Computed values

| compound | system | method | remark | result |
|---|---|---|---|---|
| (0001)-oriented β-Si3N4 with 6.0 NH2 and 6.0 NH surface species per nm² | band of the Si-N stretch of NH2 bonded to Si (mixed with the motion of the slab's own bonds; 2 modes per cell) at the reacting site before the step N-H* + HfCp(NMe2)3 → N-Hf(C5H5)(NMe2)2* + HNMe2, 1.5 nm² cell | DFT (PBEsol) | - | mean internuclear distance r of the bonds taking part in the stretch 1.732 Å |
| W(110), with half a layer of O in threefold hollows (2×1) | band of the symmetric W-O stretch of O bonded to three W (8 modes per cell), 1.1 nm² cell | DFT (PBEsol) | - | mean internuclear distance r of the bonds taking part in the stretch 2.052 Å |
| a-SiO2 surface at a coverage of 4.1 OH/nm² | band of the O-H stretch of OH bonded to Si (one mode per cell) at the reacting site before the step O-H* + SiMe3(OEt) → O-SiMe3* + EtOH, 1.5 nm² cell | r2SCAN+rVV10 | one small patch, and a learned potential made the glass | mean internuclear distance r of the bonds taking part in the stretch 0.960 Å; Cartesian IFC between the bonded atoms in the bond direction 50.4 eV/Å² |
| otherwise hydrogen-terminated Si(110) surface | band of the antisymmetric Si-Cl stretch of Cl bonded to Si (2 modes per cell) at the reacting site after the step SiHCl3(g) → SiCl3* + H* (at two bonded surface atoms (bare Si and bare Si)), 1.3 nm² cell | rev-vdW-DF2 | the product may have lower forms | mean internuclear distance r of the bonds taking part in the stretch 2.069 Å |
| Ge(100)-(2×1), with one H on each dimer atom | band of the Ge-H stretch of GeH bonded to three Ge (one mode per cell) at the reacting site after the step Ge-H* + HfCl4 → Ge-HfCl3* + HCl, 1.3 nm² cell | rev-vdW-DF2 | the product may have lower forms | mean internuclear distance r of the bonds taking part in the stretch 1.560 Å |
| hydroxylated α-Al2O3(1-102) (4.1 terminal OH/nm², 4.1 bridging OH/nm²) | band of the Al-O stretch of OH bonded to Al (mixed with the motion of the slab's own bonds; 5 modes per cell), 1.2 nm² cell | r2SCAN+rVV10 | - | mean internuclear distance r of the bonds taking part in the stretch 1.789 Å; Cartesian IFC between the bonded atoms in the bond direction 13.5 eV/Å²; contribution of the assigned motion to the band 75 % |
| pristine m-HfO2(-111) surface | band of the symmetric N-C stretch of CH3 bonded to N (mixed with the rock of CH3 bonded to N; one mode per cell) at the reacting site after the step SiMe3(NMe2) → SiMe3* + NMe2*, 1.3 nm² cell | DFT (PBEsol) | the product may have lower forms | mean internuclear distance r of the bonds taking part in the stretch 1.471 Å |